transition-state theory on r2SCAN+rVV10 predicts that the reaction Mo(CO)6 → MoC6O6(NH2)* (in which the surface's Si-N bond parts, with what it took from the surface in brackets) at a full inhibitor layer of butyltrihydroxysilane (bound by Si(nBu)(OH)3 + NH2* → SiC4H11O3* + NH3; 3.4 per nm²), less one molecule per cell, on amorphous Si3N4 film surface with NH2 and NH site densities of 4.3 and 4.3 nm⁻², respectively (cell footprint 1.16 nm², gas pressure set to 10 Pa) (remark: not checked against measurements; its edge-sharing tetrahedra may be unusually reactive; one patch of a glass that a learned potential made; the product can fall back, so it assumes a further step that takes 1 s; the reference layer relaxed to a lower form; the slab has a lower form; with estimated vibrations) has a common logarithm of the net per-site reaction rate in s⁻¹ at 150 °C, competition from other reactions ignored of -17.1, a common logarithm of the net per-site reaction rate in s⁻¹ at 250 °C, competition from other reactions ignored of -16.0 and a common logarithm of the net per-site reaction rate in s⁻¹ at 350 °C, competition from other reactions ignored of -15.6.
transition-state theory on r2SCAN+rVV10 predicts that the reaction AlMe3 → C3H8Al* + H* (by C-H scission; AlMe3 = trimethylaluminium) at a full inhibitor layer of acetic acid (bound by AcOH → C2H3O2* + ½ H2; 7.4 per nm²), less one molecule per cell, on W (110), bare (cell footprint 1.48 nm², gas pressure set to 10 Pa) (remark: not checked against measurements; assumes that the H is carried off; the inhibitors move aside, over an unknown barrier; with estimated vibrations) has a common logarithm of the net per-site reaction rate in s⁻¹ at 150 °C, competition from other reactions ignored of -4.6, a common logarithm of the net per-site reaction rate in s⁻¹ at 250 °C, competition from other reactions ignored of -4.1 and a common logarithm of the net per-site reaction rate in s⁻¹ at 350 °C, competition from other reactions ignored of -3.8.
transition-state theory on r2SCAN+rVV10 predicts that the reaction [C2H3O2]* + Hf(NO3)4 → NO3* + [C2H3O2]Hf(NO3)3* at a full inhibitor layer of acetic acid (bound by AcOH → C2H3O2* + ½ H2; 6.7 per nm²), less one molecule per cell, on Cu (111), bare (cell footprint 1.48 nm², gas pressure set to 10 Pa) (remark: not checked against measurements; from a constrained structure, not a true saddle; the product can fall back, so it assumes a further step that takes 1 s; the top may be a constrained point on the way into the layer; with estimated vibrations) has a common logarithm of the net per-site reaction rate in s⁻¹ at 150 °C, competition from other reactions ignored of 3.3, a common logarithm of the net per-site reaction rate in s⁻¹ at 250 °C, competition from other reactions ignored of 0.0 and a common logarithm of the net per-site reaction rate in s⁻¹ at 350 °C, competition from other reactions ignored of -2.2.
transition-state theory on r2SCAN+rVV10 predicts that the reaction [C6H6N]* + Ru(dmbd)(CO)3 → [C6H6N]Ru(dmbd)(CO)2* + CO (Ru(dmbd)(CO)3 = tricarbonyl(2,3-dimethylbutadiene)ruthenium) at a full inhibitor layer of aniline (bound by aniline → C6H6N* + ½ H2; 4.5 per nm²), less one molecule per cell, on bare TiN(100) (1.78 nm² cell, gas at 10 Pa) (remark: not checked against measurements; an unconfirmed saddle; with estimated vibrations) has a common logarithm of the net per-site reaction rate in s⁻¹ at 150 °C, competition from other reactions ignored of -23.8, a common logarithm of the net per-site reaction rate in s⁻¹ at 250 °C, competition from other reactions ignored of -19.8 and a common logarithm of the net per-site reaction rate in s⁻¹ at 350 °C, competition from other reactions ignored of -17.1.
transition-state theory on r2SCAN+rVV10 predicts that the reaction [C4H9O3P]H* + RuO4 → [C4H9O3P]ORuO2(OH)* at a full inhibitor layer of butylphosphonic acid (bound by BuPO3H2 + OH* → PC4H10O3* + H2O; 3.4 per nm²) on amorphous SiO2 with 4.1 OH per nm² (1.45 nm² cell, gas at 10 Pa) (remark: not checked against measurements; one patch of a glass that a learned potential made; the slab has a lower form; with estimated vibrations) has a common logarithm of the net per-site reaction rate in s⁻¹ at 150 °C, competition from other reactions ignored of -5.7, a common logarithm of the net per-site reaction rate in s⁻¹ at 250 °C, competition from other reactions ignored of -4.4 and a common logarithm of the net per-site reaction rate in s⁻¹ at 350 °C, competition from other reactions ignored of -3.6.
transition-state theory on optB88-vdW//r2SCAN+rVV10 gives the reaction Mo(CO)6 → Mo(CO)5* + CO at a full inhibitor layer of CF3COOH (bound by CF3COOH + OH* → C2O2F3* + H2O; 3.6 per nm²), less one molecule per cell, on a-Al2O3 with a surface OH coverage of 7.2 per nm² (cell footprint 1.11 nm², gas pressure set to 10 Pa) (remark: not checked against measurements; one patch of a glass that a learned potential made; the slab has a lower form; with estimated vibrations) a common logarithm of the net per-site reaction rate in s⁻¹ at 150 °C, competition from other reactions ignored of -6.9, a common logarithm of the net per-site reaction rate in s⁻¹ at 250 °C, competition from other reactions ignored of -4.8 and a common logarithm of the net per-site reaction rate in s⁻¹ at 350 °C, competition from other reactions ignored of -4.0.
transition-state theory on r2SCAN+rVV10 predicts that the reaction Ge-H* + AsH3 → Ge-AsH2* + H2 on (2×1)-reconstructed Si0.5Ge0.5(100) with each dimer atom capped by one H (cell footprint 1.22 nm², gas pressure set to 10 Pa) (remark: this method missed its lab check on sticking probabilities; one random arrangement of the alloy; with estimated vibrations) has a common logarithm of the net per-site reaction rate in s⁻¹ at 150 °C, competition from other reactions ignored of -18.1, a common logarithm of the net per-site reaction rate in s⁻¹ at 250 °C, competition from other reactions ignored of -14.3, a common logarithm of the net per-site reaction rate in s⁻¹ at 350 °C, competition from other reactions ignored of -11.7 and a common logarithm of the net per-site reaction rate in s⁻¹ at 450 °C, competition from other reactions ignored of -9.8.
transition-state theory on r2SCAN+rVV10 gives the reaction [C6H17N2Si]* + TiCl4 → Cl* + [C6H17N2Si]TiCl3* at a full inhibitor layer of bis(dimethylamino)dimethylsilane (bound by SiMe2(NMe2)2 → SiC6H17N2* + ½ H2; 1.9 per nm²) on Ru (0001), bare (cell footprint 1.57 nm², gas pressure set to 10 Pa) (remark: not checked against measurements; from a constrained structure, not a true saddle; the adsorbed precursor is ionized, so this holds only at about one per cell; the product can fall back, so it assumes a further step that takes 1 s; with estimated vibrations) a common logarithm of the net per-site reaction rate in s⁻¹ at 150 °C, competition from other reactions ignored of -1.0, a common logarithm of the net per-site reaction rate in s⁻¹ at 250 °C, competition from other reactions ignored of -3.2 and a common logarithm of the net per-site reaction rate in s⁻¹ at 350 °C, competition from other reactions ignored of -4.7.
transition-state theory on HSE06-D3(BJ)//r2SCAN+rVV10 gives the reaction [C2H5O]* + Hf(NMe2)4 → NMe2* + [C2H5O]Hf(NMe2)3 (Hf(NMe2)4 = tetrakis(dimethylamido)hafnium) at a full inhibitor layer of ethanol (bound by EtOH + OH* → C2H5O* + H2O; 5.9 per nm²), less one molecule per cell, on a-HfO2 with a surface OH coverage of 6.7 per nm² (cell footprint 1.19 nm², gas pressure set to 10 Pa) (remark: not checked against measurements; a higher saddle may lie on the way; an unconfirmed saddle; one patch of a glass that a learned potential made; with estimated vibrations) a common logarithm of the net per-site reaction rate in s⁻¹ at 150 °C, competition from other reactions ignored of -25.1, a common logarithm of the net per-site reaction rate in s⁻¹ at 250 °C, competition from other reactions ignored of -21.8 and a common logarithm of the net per-site reaction rate in s⁻¹ at 350 °C, competition from other reactions ignored of -19.5.
transition-state theory on r2SCAN+rVV10 gives the reaction Mo(PhEt)2 → Mo(PhEt)* + PhEt* (Mo(PhEt)2 = bis(ethylbenzene)molybdenum) at a full inhibitor layer of acetylacetone (enol) (bound by Hacac → C5H7O2* + ½ H2; 3.3 per nm²), less one molecule per cell, on Mo (110), bare (cell footprint 1.54 nm², gas pressure set to 10 Pa) (remark: not checked against measurements; a by-product's leaving isn't counted; a spectator ligand has slipped on or left its metal; from a constrained structure, not a true saddle; other bonds change too; the top may be a constrained point on the way into the layer; with estimated vibrations) a common logarithm of the net per-site reaction rate in s⁻¹ at 150 °C, competition from other reactions ignored of -28.3, a common logarithm of the net per-site reaction rate in s⁻¹ at 250 °C, competition from other reactions ignored of -23.3 and a common logarithm of the net per-site reaction rate in s⁻¹ at 350 °C, competition from other reactions ignored of -19.9.
transition-state theory on rev-vdW-DF2//r2SCAN+rVV10 gives the reaction RuCpEt(CO)2 → Ru(C5H5)(CO)2* + Et* (RuCpEt(CO)2 = dicarbonyl(cyclopentadienyl)(ethyl)ruthenium) on bare C54 TiSi2(001) surface (cell footprint 1.57 nm², gas pressure set to 10 Pa) (remark: this method missed its lab check on sticking probabilities; a higher saddle may lie on the way; includes a rearrangement of the surface; other bonds change too; the adsorbed molecule has a nearly broken bond; the slab has a lower form; with estimated vibrations) a common logarithm of the net per-site reaction rate in s⁻¹ at 150 °C, competition from other reactions ignored of -1.0, a common logarithm of the net per-site reaction rate in s⁻¹ at 250 °C, competition from other reactions ignored of 1.6, a common logarithm of the net per-site reaction rate in s⁻¹ at 350 °C, competition from other reactions ignored of 3.3 and a common logarithm of the net per-site reaction rate in s⁻¹ at 450 °C, competition from other reactions ignored of 3.4.
transition-state theory on rev-vdW-DF2//r2SCAN+rVV10 predicts that the reaction Si-H* + MoOF4 → Si-(MoOF4·H)* on Si(100) (2×1) reconstructed surface with every dimer atom capped by one H (cell footprint 1.18 nm², gas pressure set to 10 Pa) (remark: this method missed its lab check on sticking probabilities; an electron probably moves on adsorption; the product can fall back, so it assumes a further step that takes 1 s; with estimated vibrations) has a common logarithm of the net per-site reaction rate in s⁻¹ at 150 °C, competition from other reactions ignored of -13.5, a common logarithm of the net per-site reaction rate in s⁻¹ at 250 °C, competition from other reactions ignored of -13.3, a common logarithm of the net per-site reaction rate in s⁻¹ at 350 °C, competition from other reactions ignored of -13.2 and a common logarithm of the net per-site reaction rate in s⁻¹ at 450 °C, competition from other reactions ignored of -13.1.
transition-state theory on ωB97M-V//r2SCAN+rVV10 predicts that the reaction Ru(tmm)(CO)3 → Ru(tmm)(CO)2* + CO (Ru(tmm)(CO)3 = tricarbonyl(trimethylenemethane)ruthenium) at a full inhibitor layer of trimethoxy(propyl)silane (bound by Si(nPr)(OMe)3 + H* → SiC5H13O2* + CH4O; 2.0 per nm²) on a-TiO2 with a surface OH coverage of 4.1 per nm² (cell footprint 1.46 nm², gas pressure set to 10 Pa) (remark: not checked against measurements; its electronic state is in doubt; one patch of a glass that a learned potential made; with estimated vibrations) has a common logarithm of the net per-site reaction rate in s⁻¹ at 150 °C, competition from other reactions ignored of -13.6, a common logarithm of the net per-site reaction rate in s⁻¹ at 250 °C, competition from other reactions ignored of -11.2 and a common logarithm of the net per-site reaction rate in s⁻¹ at 350 °C, competition from other reactions ignored of -9.5.
transition-state theory on HSE06-D3(BJ)//r2SCAN+rVV10 gives the reaction O-H* + MoO2Br2 → O-MoOBr2(OH)* on amorphous WO3 with an OH density of 4.1 nm⁻², as a model of native W oxide (cell footprint 1.46 nm², gas pressure set to 10 Pa) (remark: r2SCAN+rVV10 missed its lab check on sticking probabilities; a lower path may exist; includes a surface proton's move; one patch of a glass that a learned potential made; the product can fall back, so it assumes a further step that takes 1 s; with estimated vibrations) a common logarithm of the net per-site reaction rate in s⁻¹ at 150 °C, competition from other reactions ignored of -4.9, a common logarithm of the net per-site reaction rate in s⁻¹ at 250 °C, competition from other reactions ignored of -6.7, a common logarithm of the net per-site reaction rate in s⁻¹ at 350 °C, competition from other reactions ignored of -7.9 and a common logarithm of the net per-site reaction rate in s⁻¹ at 450 °C, competition from other reactions ignored of -8.8.
transition-state theory on HSE06-D3(BJ)//r2SCAN+rVV10 predicts that the reaction AlMe3 → C3H8Al* + H* (by C-H scission; AlMe3 = trimethylaluminium) on Cu2O(100) with 5.6 bridging OH per 100 Å² (model for the native oxide on copper) (cell footprint 1.43 nm², gas pressure set to 10 Pa) (remark: r2SCAN+rVV10 missed its lab check on sticking probabilities; a by-product's leaving isn't counted; a lower path may exist; the product can fall back, so it assumes a further step that takes 1 s; with estimated vibrations) has a common logarithm of the net per-site reaction rate in s⁻¹ at 150 °C, competition from other reactions ignored of -7.4, a common logarithm of the net per-site reaction rate in s⁻¹ at 250 °C, competition from other reactions ignored of -6.3, a common logarithm of the net per-site reaction rate in s⁻¹ at 350 °C, competition from other reactions ignored of -7.3 and a common logarithm of the net per-site reaction rate in s⁻¹ at 450 °C, competition from other reactions ignored of -8.2.